Calculated properties

At the DFT-r2SCAN level, an O atom (bonded to 1 In, 1 Ga and 1 Zn; 3.70 Å from the defect) at interstitial H (charge +1; as a hydroxyl; nearest metals Zn at 2.5 Å, In at 2.7 Å, Ga at 3.2 Å, Ga at 3.4 Å and Zn at 3.5 Å) in low-density amorphous InGaZnO4 (5.24 g/cm³) (remark: not checked against measurements; a learned potential made the glass; without the cell's charged background, about 0.2 eV higher per unit of positive charge; with the core hole its sign may differ) shows an initial-state contribution to the O 1s binding energy shift from the average over O atoms in the defect-free film of -0.09 eV and an initial-state O 1s core-level shift (CLS) from the same atom's binding energy in the pristine structure of -0.15 eV.